Calculated properties

WGeSi (C2/m) by PET-OMAD-S (machine-learned potential) -> Hill-averaged shear modulus G_H 152.3 GPa, E_Hill 364.4 GPa
InAlO3 (R3c) by MACE-MPA-0+D3(BJ) (machine-learned potential) -> Hill-averaged shear modulus G_H 95.71 GPa, E_Hill 242.5 GPa, second-order elastic constant C11 360.6 GPa, second-order elastic constant C12 156.6 GPa, second-order elastic constant C13 90.46 GPa, second-order elastic constant C33 228.6 GPa
rubidium sodium magnesium fluoride (Rb3NaMg4F12) (Im-3m) by SevenNet-0 (machine-learned potential) -> Hill-averaged shear modulus G_H 37.84 GPa, E_Hill 95.06 GPa, max. Γ phonon freq. (computed cell) 418.6 cm-1, formation energy referenced to the Pm-3m phases of RbMgF3 and NaMgF3 2.128 meV per atom, ν_VRH 0.256, polycrystalline longitudinal sound velocity 5.602 km s⁻¹
CoRh3Ag2Cu2 (P1) by MACE-MPA-0 (machine-learned potential) -> Hill-averaged shear modulus G_H 51.54 GPa, E_Hill 138.3 GPa, max. Γ phonon freq. (computed cell) 220.6 cm-1, formation energy referenced to the Cm phases of Co2AgCu and Rh2AgCu -12.57 meV per atom, ν_VRH 0.342, polycrystalline longitudinal sound velocity 4.565 km s⁻¹